Computed values

crystal & symmetry & case & method & remark & electron affinity [eV] \\
\hline
Cs2H2S4Th (110) & #2 & d_slab = 9.8 Å & r²SCAN+SOC & - & 1.8 \\
GaInS2 & #186 & atomically thin sheet, N = 3 layers & HSE06@PBE & doubtful & 4.8 \\
cesium fluoborate (001) & #62 & d_slab = 11.5 Å & HISS & - & 0.6 \\
PbTe2 (001) & #205 & d_slab = 15.3 Å & HSEsol & - & 3.7 \\
Sn2Ge3S2Se3 & Cm & (010) surface, 4.0 Å film & TM & - & 3.8 \\
Al2As5BIn2 (11-20) & #160 & d_slab = 6.0 Å & DFT-HSE06 & - & 4.3 \\
Cs2Te3 (100) & #71 & d_slab = 8.8 Å & DFT-r2SCAN & - & 2.7 \\
AlBaFGe (101) & #129 & d_slab = 3.9 Å & r²SCAN+SOC & - & 2.4 \\
AgS2Y (100) & #5 & d_slab = 6.6 Å & DFT (LDA) & - & 3.7 \\
CsBr2 & I4/mmm & (100) surface, 12.2 Å film & DFT-r2SCAN & - & 4.0 \\
Ag2Cl6Te & #148 & atomically thin sheet, 1 monolayer & r²SCAN+D3(BJ) & doubtful & 4.3 \\
TaMoReS6 & - & neutral Mo-on-S antisite (next to 1 Re and 2 Ta) in a sheet, 27-atom cell & DFT-r2SCAN & doubtful & 4.8 \\
CsZnInP2 & C2/m & (110) surface, 11.9 Å film & DFT-HSE06 & - & 2.1 \\
Ba3F3N (010) & #11 & d_slab = 6.0 Å & DFT-PBEsol & - & 2.0 \\
Ga4S2SeTe & #6 & atomically thin sheet, N = 2 layers & r²SCAN+D3(BJ)-ATM & doubtful & 3.6 \\
S4SeSr5 (100) & #12 & d_slab = 6.1 Å & DFT (LDA) & - & 2.5 \\
BeHgS4Zn2 (11-20) & #160 & d_slab = 9.4 Å & DFT-HSE06 & - & 3.7 \\
Au2BrCs3 (101) & #123 & d_slab = 8.0 Å & DFT (LDA) & - & 2.1 \\
S5SeSn2V & #8 & atomically thin sheet, 1 monolayer & rVV10 & doubtful & 6.1 \\
KNaNbOF5 & P4/nmm & (100) surface, 8.9 Å film & DFT-r2SCAN & - & 3.8 \\
sodium aurate (100) & #63 & d_slab = 3.6 Å & HISS & - & 2.1 \\
discandium trisulfide (010) & #70 & d_slab = 10.3 Å & HISS & - & 3.9 \\
CdZn2Se3 & P3m1 & (11-20) surface, 6.1 Å film & DFT-PBEsol & - & 3.9 \\
InSbSeTe2 & #166 & atomically thin sheet, 1 monolayer & r²SCAN+D3(BJ) & doubtful & 4.9 \\
Cl6CsV (010) & #12 & d_slab = 6.9 Å & DFT-HSE06 & - & 5.8 \\
Pb4SSe2Te (11-20) & #160 & d_slab = 6.5 Å & HSE03 & - & 3.8 \\
CdHg4Se2Te3 (100) & #119 & d_slab = 4.5 Å & DFT-PBEsol & - & 4.1 \\
BeSiTe4Tl2 & - & thin (100)-oriented layer, ≈8-Å-thick layer with the outermost Te substituted by Se, indices in the ordered crystal's lattice basis & HISS & - & 5.0 \\
As2S6Sn3 (10-11) & #147 & d_slab = 8.8 Å & DFT-PBEsol & - & 3.8 \\
CdGeK2Se4 (100) & #121 & d_slab = 7.9 Å & HISS & - & 3.1 \\
C4SiTiW2 (11-20) & #156 & d_slab = 8.0 Å & optB86b-vdW & - & 4.6 \\
SrV3O8 & C2/m & (100) surface, 12.9 Å film & DFT-HSE06 & - & 4.2 \\